First-principles data

Calculations on orthorhombic Na5PS4I2 (Amm2) with r²SCAN+rVV10 yield an enthalpy of formation of -1.11 eV/atom. With r²SCAN, averaged at 300 K, we obtain for monoclinic Li5BiO5 (C2/m) an average effective mass of holes of 1.34 m0. Calculations on rhombohedral GaAlBiSb (R3m) with r²SCAN+rVV10 yield a magnetization M of 0.00 μ_B/atom. With linear response in r²SCAN, we obtain for tetragonal YZrNbH3 (P4/nmm) an electron-phonon coupling strength of 0.63. Experimentally, CsBa2SnS4Cl (α, monoclinic) has a density of 4.182 g/cm³ (X-ray density). With r²SCAN+rVV10, we obtain for tetragonal CsBa2SnS4Cl (I4/mcm) a density of 4.25 g/cm^3, an energy above the convex hull of competing phases of -16 meV atom⁻¹ and a cohesive energy of 4.34 eV/atom. With r²SCAN+rVV10, we obtain for monoclinic In3AlSe5S (Pm) an atomic volume of 25.8 Å³ per atom. Calculations on tetragonal CaYCo4B4 (P4/mmm) with r²SCAN, for the best-conducting or the mean polarisation (remark: above a zero of ε1 at 0.80 eV that is too damped to count) yield a lowest plasmon energy for the most conductive or the average polarisation of 15.35 eV. Calculations on orthorhombic PbO (Pbcm) with r²SCAN yield a hole effective mass in the heaviest direction of 7.859 m0 and a vertical energy spacing from the valence band edge to the next band below of 0.21 eV.